When CuLaSrO4 [Cmmm, No. 65] ((001)-plane biaxial strain: -0.8%) is calculated with PET-OMAD-S (machine-learned potential), the volume is 13.0 Å³/atom.